Computed values

compound; space group; system; theory; result
Fr5AuPoO2; P4/mmm, No. 123; -; r²SCAN+rVV10; E(VB) − E(VB−1) 0.00 eV
CaEu2Al2Ge4; C2/m; 151Eu Mössbauer spectrum; r2SCAN; "Eu isomer shift δ (vs. EuF3) -9.3 mm/s; signed quadrupole coupling constant (QCC) of Eu -6.85 mm/s; zz component of the Eu electric-field-gradient tensor in its principal axis system -5.45 ×10²¹ V/m²; EFG asymmetry parameter η at the Eu site 0.67"
C9H10NO9Tb; P-1; -; r²SCAN+rVV10; first-neighbor distance r(Tb–O) 2.27 angstrom
Cs4CaSn3Br12; Im-3m; -; r²SCAN + SOC; "spin splitting ΔEVB 0.00 meV; spin-splitting parameter α of the valence band 0.00 eV Å; conduction-band split-off energy 0.39 eV; spin-orbit-induced spin splitting in the conduction band 0.00 meV; spin-splitting strength α in the conduction band 0.00 eV Å"